Crystal	Space group	Case	Method	Remark	Result
Mo5Ge3	I4/mcm	-1.5% uniaxial strain along [110]	PBEsol	-	average volume per atom 14.7 Å³/atom
Al2Cu3AgPt2	R3m	-	LAK	doubtful: it includes the strain energy of another functional's geometry	heat of formation -0.37 eV per atom
Co3Pt2Mn	C2/m	+1.5% [010] uniaxial strain	PBEsol	-	average volume per atom 12.4 Å³/atom
InCuSbTe4	Imma	-	r2SCAN+D4	-	DOS near EF (about ±0.4 eV) 0.524 states/eV per atom
ZrHf3C2	Pm	+1% [010] uniaxial strain	r2SCAN	-	maximum distance from Zr to its first-shell neighbors 2.314 Å; mean lateral strain ε_lat -0.267 %
Mo2NbO6	P4_2/mnm	-	PBEsol	-	DOS near EF (about ±0.4 eV) 0.405 states/eV per atom
Ag3Au2Y3	P-62m	+3% [11-20] uniaxial strain	PBEsol	-	computed bandgap 0.00 eV
PbMgCs2	Cmcm	-	MS2	doubtful: it includes the strain energy of another functional's geometry	heat of formation -0.13 eV per atom
RbCdCl2Br	P4/mmm	-	PBEsol	-	average volume per atom 29.3 Å³/atom
ZnTi2N	R-3m	+1.6% [1-100] uniaxial strain	r2SCAN	-	length of lattice vector c 19.88 Å; crystal density 5.562 g/cm³; mean nearest-neighbour distance 2.250 Å; shortest center-to-vertex distance in the Ti coordination polyhedron 2.073 Å; maximum distance from Ti to its first-shell neighbors 2.093 Å; mean lateral strain ε_lat -0.379 %
Nb4NaK3O12	Im-3m	-1.2% (111) biaxial strain	r2SCAN	-	computed smallest direct gap 1.999 eV
Ti2ZrS	Cmcm	-	r2SCAN	-	bulk modulus K 145 GPa